Computed values

## La2Mg4RhIr (space group Amm2)
r2SCAN results
unscreened free-carrier plasma energy ħω_p: 3.14 eV
minimum unscreened ħω_p over polarizations: 2.19 eV
lowest plasmon energy ħω_pl: 11.76 eV
absorptance averaged over the solar spectrum in the opaque limit: 43 %
visible light transmission (VLT) through a 10 nm film: 25 %
energy width ΔE of the hyperbolic window: 0.00 eV

## monoclinic BaGaSn<sub>2</sub> intermetallic (space group #11)
r2SCAN results
unscreened free-carrier plasma energy ħω_p: 3.90 eV
minimum unscreened ħω_p over polarizations: 1.21 eV
lowest plasmon energy ħω_pl: 11.25 eV
absorptance averaged over the solar spectrum in the opaque limit: 45 %
visible light transmission (VLT) through a 10 nm film: 19 %
energy width ΔE of the hyperbolic window: 0.72 eV

## MgAu3Sn (space group Pmmn)
r2SCAN results
unscreened free-carrier plasma energy ħω_p: 5.88 eV
minimum unscreened ħω_p over polarizations: 5.33 eV
lowest plasmon energy ħω_pl: 11.12 eV
plasmonic quality factor −ε<sub>1</sub>/ε<sub>2</sub> at 633 nm: 1.3
absorptance averaged over the solar spectrum in the opaque limit: 23 %
visible light transmission (VLT) through a 10 nm film: 25 %

## RhZnGa4 (space group I4/mcm)
r2SCAN results
unscreened free-carrier plasma energy ħω_p: 5.19 eV
minimum unscreened ħω_p over polarizations: 5.03 eV
lowest plasmon energy ħω_pl: 14.74 eV
plasmonic quality factor −ε<sub>1</sub>/ε<sub>2</sub> at 633 nm: 0.28
absorptance averaged over the solar spectrum in the opaque limit: 35 %
visible light transmission (VLT) through a 10 nm film: 24 %

## Y2Rh2Ir3B4 (space group Fmmm)
r2SCAN results
unscreened free-carrier plasma energy ħω_p: 3.11 eV
minimum unscreened ħω_p over polarizations: 2.69 eV
lowest plasmon energy ħω_pl: 15.61 eV
absorptance averaged over the solar spectrum in the opaque limit: 49 %
visible light transmission (VLT) through a 10 nm film: 22 %
energy width ΔE of the hyperbolic window: 0.00 eV

## tetragonal ordered Mg<sub>0.2</sub>Zn<sub>0.8</sub>Zr (space group #123)
r2SCAN results
unscreened free-carrier plasma energy ħω_p: 1.97 eV
minimum unscreened ħω_p over polarizations: 1.79 eV
lowest plasmon energy ħω_pl: 15.06 eV
absorptance averaged over the solar spectrum in the opaque limit: 44 %
visible light transmission (VLT) through a 10 nm film: 18 %
energy width ΔE of the hyperbolic window: 0.00 eV

## monoclinic Ca<sub>8</sub>PtSn<sub>2</sub> intermetallic (space group #12)
r2SCAN results
unscreened free-carrier plasma energy ħω_p: 1.87 eV
minimum unscreened ħω_p over polarizations: 1.35 eV
lowest plasmon energy ħω_pl: 10.89 eV
absorptance averaged over the solar spectrum in the opaque limit: 50 %
visible light transmission (VLT) through a 10 nm film: 33 %
energy width ΔE of the hyperbolic window: 0.00 eV

## monoclinic Sr<sub>2</sub>RhZn<sub>2</sub> intermetallic (space group #12)
r2SCAN results
unscreened free-carrier plasma energy ħω_p: 2.93 eV
minimum unscreened ħω_p over polarizations: 2.22 eV
lowest plasmon energy ħω_pl: 10.58 eV
plasmonic quality factor −ε<sub>1</sub>/ε<sub>2</sub> at 633 nm: 0.26
absorptance averaged over the solar spectrum in the opaque limit: 41 %
visible light transmission (VLT) through a 10 nm film: 32 %

## rhombohedral yttrium magnesium indium telluride Y<sub>3</sub>MgIn<sub>3</sub>Te<sub>8</sub> (space group #166)
r2SCAN+rVV10 results
unscreened free-carrier plasma energy ħω_p: 2.14 eV
minimum unscreened ħω_p over polarizations: 2.01 eV
lowest plasmon energy ħω_pl: 14.57 eV
absorptance averaged over the solar spectrum in the opaque limit: 68 %
visible light transmission (VLT) through a 10 nm film: 48 %
energy width ΔE of the hyperbolic window: 0.00 eV

## tetragonal CrNi<sub>2</sub>Pt intermetallic (space group #119)
r2SCAN results
unscreened free-carrier plasma energy ħω_p: 3.93 eV
minimum unscreened ħω_p over polarizations: 3.30 eV
plasmonic quality factor −ε<sub>1</sub>/ε<sub>2</sub> at 633 nm: 0.11
absorptance averaged over the solar spectrum in the opaque limit: 32 %
visible light transmission (VLT) through a 10 nm film: 14 %
energy width ΔE of the hyperbolic window: 0.00 eV

## monoclinic MgBi<sub>2</sub> intermetallic (space group #12)
r2SCAN+rVV10 results
unscreened free-carrier plasma energy ħω_p: 5.34 eV
minimum unscreened ħω_p over polarizations: 2.88 eV
lowest plasmon energy ħω_pl: 13.64 eV
plasmonic quality factor −ε<sub>1</sub>/ε<sub>2</sub> at 633 nm: 0.34
absorptance averaged over the solar spectrum in the opaque limit: 36 %
visible light transmission (VLT) through a 10 nm film: 24 %

## hexagonal LaFe<sub>2</sub>Ni<sub>3</sub> intermetallic (space group #191)
r2SCAN results
unscreened free-carrier plasma energy ħω_p: 3.67 eV
minimum unscreened ħω_p over polarizations: 3.20 eV
lowest plasmon energy ħω_pl: 8.32 eV
plasmonic quality factor −ε<sub>1</sub>/ε<sub>2</sub> at 633 nm: 0.11
absorptance averaged over the solar spectrum in the opaque limit: 38 %
visible light transmission (VLT) through a 10 nm film: 19 %

## Zr2Cu2GeSiP2 (space group P-4m2)
r2SCAN results
unscreened free-carrier plasma energy ħω_p: 3.09 eV
minimum unscreened ħω_p over polarizations: 2.03 eV
lowest plasmon energy ħω_pl: 18.52 eV
absorptance averaged over the solar spectrum in the opaque limit: 49 %
visible light transmission (VLT) through a 10 nm film: 23 %
energy width ΔE of the hyperbolic window: 0.00 eV

## NiRhAs (space group P4/nmm)
r2SCAN results
unscreened free-carrier plasma energy ħω_p: 3.31 eV
minimum unscreened ħω_p over polarizations: 2.89 eV
lowest plasmon energy ħω_pl: 19.74 eV
absorptance averaged over the solar spectrum in the opaque limit: 47 %
visible light transmission (VLT) through a 10 nm film: 23 %
energy width ΔE of the hyperbolic window: 0.00 eV

## monoclinic Ag<sub>2</sub>Au<sub>4</sub>Ga intermetallic (space group #12)
r2SCAN results
unscreened free-carrier plasma energy ħω_p: 6.52 eV
minimum unscreened ħω_p over polarizations: 5.56 eV
plasmonic quality factor −ε<sub>1</sub>/ε<sub>2</sub> at 633 nm: 1.4
absorptance averaged over the solar spectrum in the opaque limit: 24 %
visible light transmission (VLT) through a 10 nm film: 32 %
energy width ΔE of the hyperbolic window: 0.00 eV

## Sr2PdBi2 (space group C2/m)
r2SCAN+rVV10 results
unscreened free-carrier plasma energy ħω_p: 2.63 eV
minimum unscreened ħω_p over polarizations: 2.02 eV
lowest plasmon energy ħω_pl: 10.76 eV
absorptance averaged over the solar spectrum in the opaque limit: 57 %
visible light transmission (VLT) through a 10 nm film: 37 %
energy width ΔE of the hyperbolic window: 0.00 eV